substitutional Hf at a lattice site 2.3 Å below the stepped Mo(321) surface
functional: BEEF-vdW on rescaled rev-vdW-DF2 geometries
remark: the same calculation in rev-vdW-DF2 missed its lab check on pure metals
Hf_Mo defect formation energy with chemical potentials from solid Hf and solid Mo: -0.42 eV
seg. energy (ref. like site at depth 4.0 Å, negative favors this site): 0.00 eV

TaBr5 adsorbed on the hydroxylated (0001) surface of α-Al2O3, with 15.3 bridging OH groups per nm², coverage 0.73 per nm², reacted: TaOHBr5 (with OH from the surface, unbound)
functional: r2SCAN+rVV10
remark: not checked against measurements; other products may be lower
ΔE_ads, reactive, from the gas phase (exothermic < 0): -1.33 eV

bare W(110), reaction HfCp(NMe2)3 → C11H22HfN3* + H* (by C-H scission; HfCp(NMe2)3 = (cyclopentadienyl)tris(dimethylamido)hafnium) at a full inhibitor layer of butanal (bound by butanal → C4H7O* + ½ H2; 4.0 per nm²), less one molecule per cell,, 1.48 nm² cell, gas at 10 Pa
functional: transition-state theory on rev-vdW-DF2//r2SCAN+rVV10
remark: not checked against measurements; other bonds change too; with estimated vibrations
log₁₀ of the net reaction rate per surface site (s⁻¹) at 150 °C, side reactions ignored: -2.8
log₁₀ of the net reaction rate per surface site (s⁻¹) at 250 °C, side reactions ignored: -3.6
log₁₀ of the net reaction rate per surface site (s⁻¹) at 350 °C, side reactions ignored: -4.1

AB-type thermal ALD process (A = Ir(Me-amd)(CO)2, B = SiH3N(CH3)2) for IrSi on Si-terminated IrSi(011) in the b < a < c setting, doses: 10 Pa for 2 s then 100 Pa for 10 s, with 5 s purges, Me-amd: N,N'-dimethylacetamidinate
functional: a mean-field microkinetic model on RPBE//rev-vdW-DF2 (worse than guessing on published processes)
remark: this model missed its lab check; growth from the precursor alone may be false; the precursor already loosens a ligand as it lands; the model has no sink for the precursor's carbon, so any that stays limits growth; no growth of IrSi, with solid C favoured; that may be false, as this functional puts deposition too far uphill; not yet steady
net Ir GPC at 200 °C: 0.00 atoms/nm²
net Si GPC at 200 °C: 0.00 atoms/nm²

low-density non-crystalline InGaZnO4 (mass density 5.24 g/cm³), H atom (neighbours In at 1.85 Å (which has 4 O), In at 2.12 Å (5 O); nearest O at 2.62 and 2.64 Å) at interstitial H (charge -1; as H on metal; nearest metals In at 1.9 Å, In at 2.1 Å, Ga at 3.1 Å, Zn at 3.3 Å and Zn at 3.5 Å)
functional: HSE06 on r2SCAN geometries
remark: such values missed their lab check, which had only other elements; a learned potential made the glass; usually not the lowest form at this charge
²H QCC (C_Q): 0.058 MHz
EFG asymmetry parameter η: 0.07

Si (Fd-3m), ordered alloy with Ge substituting for 1 of 2 Si atoms, electrically neutral F-43m cell of SiGe, tensile test along [111], fully relaxed apart from the imposed strain
functional: DFT (r2SCAN)
Si-Ge bond length (most elongated bond of this type) under a tensile strain of 12.5%: 2.655 Å
Si-Ge bond length (most elongated bond of this type) under a tensile strain of 15%: 2.724 Å
Si-Ge bond length (most elongated bond of this type) under a tensile strain of 17.5%: 2.799 Å
Si-Ge bond length (most elongated bond of this type) under a tensile strain of 20%: 2.877 Å
Si-Ge bond length (most elongated bond of this type) under a tensile strain of 22.5%: 2.972 Å

free-standing Hf0.5Zr0.5O2 slab (parent phase: tetragonal P42/nmc, orientation: (110), cation layers: 6), indices based on a 3.6 × 3.6 × 5.2 Å unit cell, alternating Hf/Zr layers, 2 NH substituted for O per 26 Å² on each side
functional: r2SCAN+rVV10
remark: not checked against measurements; it may have no barrier to the lower form; only metastable
surface excess stress parallel to the cell edge of length 5.06 Å (positive values indicate tension): -0.91 N/m
in-plane surface stress normal to the 5.06 Å lattice vector (positive = tensile): 0.84 N/m
abs. shear surface stress (along the 5.06 Å cell axis): 0.02 N/m

α-quartz SiO2 (P3221), interstitial Pd, in the lowest form on its migration path
functional: DFT (r2SCAN)
remark: a rival form or path lies close; not checked against measurements
relaxation volume ΔV_rel of the +1 charge state, Fermi energy at the valence band edge: 13.5 Å^3
relaxation volume at charge +1, Fermi level at the bottom of the conduction band: 28.4 Å^3

amorphous indium-gallium oxide (2:1 In:Ga), O atom (bonded to 3 In and 1 Ga; to 2 In and 1 Ga without the defect; 2.93 Å from the defect) at an O vacancy holding one H (charge -1; as H on metal; the missing O was bonded to 3 In and 1 Ga; nearest metals In at 1.7 Å, Ga at 2.2 Å, In at 2.2 Å, Ga at 2.5 Å and Ga at 3.5 Å)
functional: DFT (r2SCAN)
remark: not checked against measurements; a learned potential made the glass; metals trap two of the electrons, and in HSE06 such forms are almost never as stable as charge +1; without the cell's charged background, about 0.2 eV higher per unit of positive charge; with the core hole its sign may differ
initial-state ΔBE(O 1s) vs. the O mean in the defect-free film: 0.75 eV
O 1s binding energy shift in the initial-state approximation, relative to the same atom without the defect: 0.08 eV

InF3 surface with (01-12) orientation, reaction In(CH3)2* + F* → In vacancy + InF(CH3)2(g) at a top In atom (originally bonded to 6 F), A = 1.17 nm² per surface cell
functional: rev-vdW-DF2//r2SCAN+rVV10
remark: not checked against measurements; a state may be metastable
desorption energy (E_des) of the etch product: 2.53 eV

amorphous In2O3, 15 non-hydroxyl O atoms (those within 4 Å of the defect) at an O vacancy holding two H (charge +2; as one H on metal and a hydroxyl; the missing O was bonded to 4 In; nearest metals In at 2.0 Å, In at 2.1 Å, In at 2.7 Å, In at 2.8 Å and In at 3.8 Å)
functional: DFT (r2SCAN)
remark: not checked against measurements; a learned potential made the glass; without the cell's charged background, about 0.2 eV higher per unit of positive charge
mean initial-state ΔEB(O 1s) relative to the same atoms with no defect: 0.18 eV

wurtzite ZnO (P63mc), N at the O position, charge +1, spin 1, about C1 symmetry, nucleus: Zn with 3 O at 1.93 to 1.96 Å and 1 N at 2.01 Å, 2.01 Å from the atom with the most spin, mean of 2 alike
functional: PBEsol on HSE06 geometries
remark: this charge is never the stable one
net spin within the atom's Voronoi cell: 0.047 electrons

amorphous Ta2O5 with 4.7 OH per nm², reaction [C4H12NSi]* + Ru(tmm)(CO)3 → [C4H12NSi]Ru(tmm)(CO)2* + CO (Ru(tmm)(CO)3 = tricarbonyl(trimethylenemethane)ruthenium) at a full inhibitor layer of bis(dimethylamino)dimethylsilane (bound by SiMe2(NMe2)2 + H* → SiC4H12N* + C2H7N; 3.1 per nm²), 1.27 nm² cell, gas at 10 Pa
functional: transition-state theory on HSE06-D3(BJ)//r2SCAN+rVV10
remark: not checked against measurements; an unconfirmed saddle; one patch of a glass that a learned potential made; the slab has a lower form; with estimated vibrations
Arrhenius activation energy for reaction from the adsorbed state (250 °C): 1.86 eV
log10(k/s⁻¹) from the adsorbed state at 250 °C: -5.0
log10 of the backward rate constant (s⁻¹) at 250 °C: 7.4
log10 of the reactive sticking coefficient at 250 °C: -19.4

amorphous In-Ga oxide (In:Ga = 1:1), In atom (with a share of the trapped electrons; neighbours O at 2.08, 2.10 and 2.10 Å; nearest metal In at 2.83 Å; 3.16 Å from the defect) at an O vacancy holding one H (charge -1; as H on metal; the missing O was bonded to 2 In and 1 Ga; nearest metals Ga at 1.7 Å, In at 2.3 Å, In at 2.4 Å, Ga at 3.1 Å and In at 3.2 Å)
functional: HSE06 ΔSCF on r2SCAN geometries
remark: not checked against measurements; a learned potential made the glass; metals trap two of the electrons, and in HSE06 such forms are almost never as stable as charge +1; without the cell's charged background, about 0.2 eV higher per unit of positive charge
indium 3d core-level binding energy minus its mean value in the film without defects: -0.32 eV

F atom loss from gaseous TaF2(OH) to form TaF(OH)
functional: B2GP-PLYP-D3(BJ)//ωB97X-D3(BJ)
remark: not checked against measurements; a ground state's spin is unsure
energy required to break the bond at T = 0 K: 6.68 eV

diamond-cubic Ge, substitutional As, most stable configuration of each charge state
functional: hybrid DFT (HSE06)
formation energy relative to the unstrained crystal at -1.5% hydrostatic volume strain, charge +1, Fermi energy at the valence band edge: 14 meV
formation energy relative to the unstrained crystal at +1.5% hydrostatic volume strain, charge +1, Fermi energy at the valence band edge: -14 meV
E_form(ε_biax = -2%) − E_form(ε_biax = 0), (001) plane, q = +1, EF = EV: 123 meV
E_form(ε_biax = +2%) − E_form(ε_biax = 0), (001) plane, q = +1, EF = EV: 151 meV
ΔEf (q = +1, EF = E_VBM) at -1% strain under uniaxial stress along [110]: 74 meV
ΔEf (q = +1, EF = E_VBM) at +1% strain under uniaxial stress along [110]: 37 meV